crystal & symmetry & case & functional & remark & result \\
\hline
TaN & Fm-3m & free-standing 0.65 nm diameter [111] nanowire, 24 atoms per repeat, as Ta12N12 & PBEsol on rescaled r2SCAN geometries & this method missed its lab check on elements' work functions; partly reconstructed from the ideal cut; counted from a Fermi level inside its gap & WF 3.45 eV \\
CoSi & P2$_1$3, cubic & freestanding 0.66 nm (100) film, 12 atomic layers thick, Co/Si termination on both sides, each cut 0.87 Å above the adjacent Co/Si layer, ordered Cl adsorption on the top side at a coverage of 5.2 atoms/nm² & r2SCAN meta-GGA & this method missed its lab check on elements' work functions; magnetic here, unlike the bulk, perhaps spuriously & work function Φ averaged over both faces 4.71 eV \\
surface-bound NO on the (100) facet of iridium & - & simulation cell of 1.19 nm² in the surface plane & rev-vdW-DF2 & - & work function for an areal density of 11.8 adsorbates per nm² 6.09 eV; average QTAIM (Bader) charge per adsorbate at 11.8 nm⁻² -0.36 e; work function for an areal density of 13.4 adsorbates per nm² 6.26 eV; average QTAIM (Bader) charge per adsorbate at 13.4 nm⁻² -0.37 e \\
Rh & Fm$\bar{3}$m, cubic & freestanding 3.08 nm (111) film, 14-atomic-layer slab, ordered O adsorption on the top side at a coverage of 8 × 10¹⁴ atoms/cm² & r2SCAN meta-GGA & this method missed its lab check on elements' work functions & work function Φ averaged over both faces 5.64 eV \\
an adlayer of atomic C on Al/Cu-terminated η2-CuAl(001) (axes b < c < a) & - & 1.23 nm² cell & rev-vdW-DF2 & the surface itself rearranges; lies above a mixture of thinner and denser layers in rev-vdW-DF2 & work function for an areal density of 2.4 adsorbates per nm² 4.36 eV; average QTAIM (Bader) charge per adsorbate at 2.4 nm⁻² -2.21 e; work function for an areal density of 4.1 adsorbates per nm² 4.45 eV; average QTAIM (Bader) charge per adsorbate at 4.1 nm⁻² -2.22 e; work function for an areal density of 6.5 adsorbates per nm² 4.39 eV; average QTAIM (Bader) charge per adsorbate at 6.5 nm⁻² -2.24 e \\
H-covered Ru(10$\bar{1}$0) at a coverage of 17.4 H atoms/nm², starting from the clean surface & - & lateral cell area of 0.92 nm² & rev-vdW-DF2//r2SCAN+rVV10 & r2SCAN+rVV10 missed its lab check on level shifts; r2SCAN+rVV10's magnetism here may be an artefact & surface work function 5.30 eV; change in surface work function compared with the surface before modification 0.29 eV \\
an adlayer of atomic Al on Al/Cu-terminated θ-CuAl2(101) & - & 1.41 nm² cell & rev-vdW-DF2 & - & work function for an areal density of 0.7 adsorbates per nm² 4.50 eV; average QTAIM (Bader) charge per adsorbate at 0.7 nm⁻² 0.23 e; work function for an areal density of 2.1 adsorbates per nm² 4.38 eV; average QTAIM (Bader) charge per adsorbate at 2.1 nm⁻² 0.10 e; work function for an areal density of 4.3 adsorbates per nm² 4.20 eV; average QTAIM (Bader) charge per adsorbate at 4.3 nm⁻² 0.10 e \\
Nb & Im$\bar{3}$m, cubic & freestanding 1.82 nm (111) film, number of atomic layers N = 19 & PBEsol on rescaled r2SCAN geometries & this method missed its lab check on elements' work functions & WF 3.91 eV \\
originally bare NbN(100) in which 7.7 N per nm² were replaced by 3 F apiece & - & lateral cell area of 0.78 nm² & rev-vdW-DF2//r2SCAN+rVV10 & a rebuilt layer, which a real surface needn't reach; r2SCAN+rVV10's magnetism here may be an artefact; the slab may be too thin & surface work function 6.00 eV; change in surface work function compared with the surface before modification 2.44 eV \\
PtAl$_2$ & Fm$\bar{3}$m, cubic & unsupported nanowire of diameter 0.58 nm with its axis along [100], made, modeled as a periodic Al$_6$Pt$_3$ cell of 9 atoms & PBEsol on rescaled r2SCAN geometries & this method missed its lab check on elements' work functions; counted from a Fermi level inside its gap & WF 4.31 eV \\
originally bare ZrN(100) in which 9.5 N per nm² were replaced by 2 O apiece & - & lateral cell area of 0.84 nm² & r2SCAN+rVV10 & a rebuilt layer, which a real surface needn't reach; the slab may be too thin & surface work function 2.93 eV; change in surface work function compared with the surface before modification 0.65 eV \\
TaP & I4$_1$md, tetragonal & freestanding 0.57 nm (001) film, thickness: 4 atomic layers, termination: asymmetric (Ta on top), adsorbate: H (ordered, top side only), coverage: 9 atoms/nm² & r2SCAN meta-GGA & this method missed its lab check on elements' work functions; the relaxation wasn't fully converged; magnetic here, unlike the bulk, perhaps spuriously & work function Φ averaged over both faces 5.34 eV \\
PdSi & Pnma, orthorhombic & freestanding 1.38 nm (010) film, number of atomic layers N = 8 & r2SCAN meta-GGA & this method missed its lab check on elements' work functions & WF 4.70 eV \\
H-covered Ag(111) at a coverage of 1.2 H atoms/nm², starting from the clean surface & - & lateral cell area of 0.86 nm² & rev-vdW-DF2//r2SCAN+rVV10 & r2SCAN+rVV10 missed its lab check on level shifts & surface work function 4.76 eV; change in surface work function compared with the surface before modification 0.02 eV \\
Os$_2$Al$_3$ & I4/mmm, tetragonal & unsupported nanowire of diameter 0.75 nm with its axis along [100], made, modeled as a periodic Al$_6$Os$_4$ cell of 10 atoms & RPBE on rescaled r2SCAN geometries & this method missed its lab check on elements' work functions & WF 4.21 eV \\
adlayer of CoCp on Co/Si-terminated CoSi2(110) & - & simulation cell of 1.62 nm² in the surface plane & rev-vdW-DF2 & - & work function for an areal density of 4.3 adsorbates per nm² 4.15 eV; average QTAIM (Bader) charge per adsorbate at 4.3 nm⁻² -0.19 e \\
Pt & Fm$\bar{3}$m, cubic & freestanding 1.13 nm (111) film, 5-atomic-layer slab, ordered F adsorption on the top side at a coverage of 7.5 × 10¹⁴ atoms/cm² & DFT (PBEsol) & this method missed its lab check on elements' work functions & work function Φ averaged over both faces 6.79 eV \\
ScAl & Pm$\bar{3}$m, cubic & freestanding 1.86 nm (100) film, 11 atomic layers, symmetric Al termination & RPBE on rescaled r2SCAN geometries & this method missed its lab check on elements' work functions & WF 3.74 eV \\
single Pb atom on free-standing monolayer 1H-TaS$_2$ with one S of the top layer substituted by O & - & where the adatom comes to rest from above, 2D periodic sheet model with 48 atoms & rev-vdW-DF2 & - & adatom-side work function 5.19 eV \\
NH adlayer on the Al-terminated Ni$_2$Al$_3$(10$\bar{1}$1) surface & - & simulation cell of 1.21 nm² in the surface plane & rev-vdW-DF2 & the surface itself rearranges; lies above a mixture of thinner and denser layers in rev-vdW-DF2 & work function for an areal density of 11.6 adsorbates per nm² 2.53 eV; average QTAIM (Bader) charge per adsorbate at 11.6 nm⁻² -1.59 e \\
Al$_3$Hf & I4/mmm, tetragonal & freestanding 3.05 nm (112) film, Al3Ti-type (D0₂₂), slab of 13 atomic layers & PBEsol on rescaled r2SCAN geometries & this method missed its lab check on elements' work functions & WF 4.07 eV \\
Ni2Si & Pnma & free-standing 0.81 nm diameter [100] nanowire, 24 atoms per repeat, as Ni16Si8 & RPBE on rescaled r2SCAN geometries & this method missed its lab check on elements' work functions; partly reconstructed from the ideal cut & WF 4.65 eV \\
Co & Fm$\bar{3}$m, cubic & unsupported nanowire of diameter 0.87 nm with its axis along [110], made, 14 atoms/cell & DFT (PBEsol) & this method missed its lab check on elements' work functions & WF 4.59 eV \\
Cu3Al & Pmmn & free-standing 0.49 nm diameter [010] nanowire, with the a axis shorter than b, 8 atoms per repeat, as Al2Cu6 & PBEsol on rescaled r2SCAN geometries & this method missed its lab check on elements' work functions; run without spin, though it may be magnetic & WF 4.29 eV \\